Simulation summary

At the GGA-PBEsol level, MgHfAu<sub>4</sub>Zn<sub>2</sub> [P4/mmm] (remark: without LO-TO splitting) shows a highest phonon wavenumber at q = 0 (without LO–TO splitting) of 245 1/cm.

According to PET-MAD-S 1.6 (machine-learned potential), In<sub>3</sub>PAs<sub>2</sub> [P6<sub>3</sub>mc] (remark: without LO-TO splitting) has a highest phonon wavenumber at q = 0 (without LO–TO splitting) of 316 1/cm.